Zr3Ga2 (space group P4/mbm), (100) surface, 7.3 Å film / PBEsol / surface energy per unit area 2.19 J m⁻²